Calculated properties

| crystal | functional | remark | 298 K activation enthalpy for the triplet channel measured from the separated-reactant asymptote [kJ mol⁻¹] |
|---|---|---|---|
| gas-phase abstraction Pt(MeCp)(CH3)3 + O → Pt(MeCp)(CH2)(CH3)2 + OH | r2SCAN-D4//ωB97X-D3(BJ) | the same calculation in ωB97M-V missed its lab check on activation energies; the saddle lies below the separated products | -47.5 |